compound; symmetry; theory; net magnetic moment [μB per atom]
Mg₃AsH; Pm3̄m; r²SCAN; 0.00
GdHS₂; P2₁/m; r²SCAN; 0.00
calcium azide (Ca(N₃)₂); Ccce; r²SCAN; 0.00
Cs₂As₂N; Fmmm; PBE; 0.00
LiBCl₄; P4̄2c; r2SCAN+rVV10; 0.00
SnHf₂B₂; P6₃/mmc; r²SCAN; 0.00
SnAlSrH; P3m1; r²SCAN; 0.00
Sr₂H₆BI; Pmm2; r²SCAN; 0.00
Rh₃Tc; R3̄m; r²SCAN; 0.00
TiBe₂N₂; P3̄m1; r²SCAN; 0.00
Be₂Zr; P6₃/mmc; r²SCAN; 0.00
CdPb₂TeO₆; R3̄; r²SCAN; 0.00